Computed values

ωB97M-V//ωB97X-D3(BJ) predicts that the gas-phase dissociation GeH3(OH)⁺ → GeH2(OH) + H⁺ (remark: not checked against measurements) has an E_diss at 0 K of 6.32 eV.